{"formula": "orthorhombic Sm(SeO3)Cl", "sg": "Pnma, No. 62", "xc": "r2SCAN", "electron density of states mass [m_e]": 15, "effective density of conduction states at 300 K [per cm³]": 1.4e+21, "distance to the next conduction band [eV]": 0.00, "hole mass [m_e]": 5.7, "hole density of states mass [m_e]": 8.7, "effective density of valence states at 300 K [per cm³]": 6.4e+20}
{"formula": "C14H14IN3O3S", "sg": "P-1", "xc": "r2SCAN+rVV10", "electron density of states mass [m_e]": 12, "effective density of conduction states at 300 K [per cm³]": 1.1e+21, "distance to the next conduction band [eV]": 0.03, "hole mass [m_e]": 9.0, "hole density of states mass [m_e]": 6.7, "effective density of valence states at 300 K [per cm³]": 4.3e+20}
{"formula": "C26H34N4O10", "sg": "P-1", "xc": "r2SCAN+rVV10", "electron density of states mass [m_e]": 13, "effective density of conduction states at 300 K [per cm³]": 1.2e+21, "distance to the next conduction band [eV]": 0.01, "hole density of states mass [m_e]": 15, "effective density of valence states at 300 K [per cm³]": 1.5e+21, "distance to the next valence band [eV]": 0.23}
{"formula": "monoclinic CeCd2MnO6", "sg": "P21/c, No. 14", "xc": "r2SCAN+U", "electron density of states mass [m_e]": 11, "effective density of conduction states at 300 K [per cm³]": 9.5e+20, "distance to the next conduction band of its spin [eV]": 0.00, "hole mass [m_e]": 2.3, "hole density of states mass [m_e]": 2.5, "effective density of valence states at 300 K [per cm³]": 1e+20}
{"formula": "monoclinic C14H10Cu2N6O", "sg": "Pc, No. 7", "xc": "r2SCAN+rVV10", "electron density of states mass [m_e]": 9.4, "effective density of conduction states at 300 K [per cm³]": 7.3e+20, "distance to the next conduction band [eV]": 0.00, "hole mass [m_e]": 14, "hole density of states mass [m_e]": 14, "effective density of valence states at 300 K [per cm³]": 1.3e+21}
{"formula": "orthorhombic BaVF4", "sg": "Cmcm, No. 63", "xc": "r2SCAN+U", "electron density of states mass [m_e]": 0.57, "effective density of conduction states at 300 K [per cm³]": 1.1e+19, "distance to the next conduction band of its spin [eV]": 0.64, "hole mass [m_e]": 32, "hole density of states mass [m_e]": 32, "effective density of valence states at 300 K [per cm³]": 4.5e+21}
{"formula": "orthorhombic CaMn2O4", "sg": "Cmcm, No. 63", "xc": "r2SCAN+U", "electron density of states mass [m_e]": 0.88, "effective density of conduction states at 300 K [per cm³]": 2.1e+19, "distance to the next conduction band of its spin [eV]": 0.10, "hole mass [m_e]": 1.0, "hole density of states mass [m_e]": 5.0, "effective density of valence states at 300 K [per cm³]": 2.8e+20}
{"formula": "monoclinic C7H4ClFO", "sg": "P21/c, No. 14", "xc": "r2SCAN+rVV10", "electron density of states mass [m_e]": 12, "effective density of conduction states at 300 K [per cm³]": 9.9e+20, "distance to the next conduction band [eV]": 0.00, "hole mass [m_e]": 3.7, "hole density of states mass [m_e]": 5.1, "effective density of valence states at 300 K [per cm³]": 2.9e+20}
{"formula": "triclinic C17H14N2O3", "sg": "P-1, No. 2", "xc": "r2SCAN+rVV10", "electron density of states mass [m_e]": 4.9, "effective density of conduction states at 300 K [per cm³]": 2.8e+20, "distance to the next conduction band [eV]": 0.15, "hole mass [m_e]": 7.8, "hole density of states mass [m_e]": 8.7, "effective density of valence states at 300 K [per cm³]": 6.4e+20}
{"formula": "NaNpBr4", "sg": "Imma", "xc": "r2SCAN+rVV10", "electron density of states mass [m_e]": 12, "effective density of conduction states at 300 K [per cm³]": 1.1e+21, "distance to the next conduction band of its spin [eV]": 0.00, "hole mass [m_e]": 3.2, "hole density of states mass [m_e]": 6.0, "effective density of valence states at 300 K [per cm³]": 3.7e+20}
{"formula": "triclinic TlMnFe2Cl8", "sg": "P1, No. 1", "xc": "r2SCAN+U+rVV10", "electron density of states mass [m_e]": 9.2, "effective density of conduction states at 300 K [per cm³]": 7e+20, "distance to the next conduction band of its spin [eV]": 0.06, "distance to the conduction bottom of the other spin [eV]": 2.71, "hole mass [m_e]": 12, "hole density of states mass [m_e]": 6.9}
{"formula": "monoclinic Tl2TbErSe4", "sg": "P2/m, No. 10", "xc": "r2SCAN+rVV10", "electron density of states mass [m_e]": 2.6, "effective density of conduction states at 300 K [per cm³]": 1e+20, "distance to the next conduction band [eV]": 0.00, "hole mass [m_e]": 0.28, "hole density of states mass [m_e]": 0.31, "effective density of valence states at 300 K [per cm³]": 4.3e+18}
{"formula": "monoclinic SrNiF5", "sg": "P21/c, No. 14", "xc": "r2SCAN+U", "electron density of states mass [m_e]": 41, "effective density of conduction states at 300 K [per cm³]": 6.5e+21, "distance to the next conduction band of its spin [eV]": 0.00, "hole mass [m_e]": 2.7, "hole density of states mass [m_e]": 10, "effective density of valence states at 300 K [per cm³]": 8.5e+20}
{"formula": "monoclinic K5CmMo4O16", "sg": "P2/m, No. 10", "xc": "r2SCAN", "electron density of states mass [m_e]": 4.7, "effective density of conduction states at 300 K [per cm³]": 2.5e+20, "distance to the next conduction band of its spin [eV]": 0.02, "distance to the conduction bottom of the other spin [eV]": 0.08, "hole mass [m_e]": 26, "hole density of states mass [m_e]": 8.7}
{"formula": "Na2PtH8", "sg": "C2/m", "xc": "r2SCAN", "electron density of states mass [m_e]": 2.3, "effective density of conduction states at 300 K [per cm³]": 9e+19, "distance to the next conduction band [eV]": 0.95, "hole mass [m_e]": 1.3, "hole density of states mass [m_e]": 4.8, "effective density of valence states at 300 K [per cm³]": 2.6e+20}
{"formula": "tetragonal strontium hydride iodide (SrHI)", "sg": "P4/nmm, No. 129", "xc": "r2SCAN+rVV10", "electron density of states mass [m_e]": 0.76, "effective density of conduction states at 300 K [per cm³]": 1.7e+19, "distance to the next conduction band [eV]": 0.00, "hole mass [m_e]": 0.71, "hole density of states mass [m_e]": 0.85, "effective density of valence states at 300 K [per cm³]": 2e+19}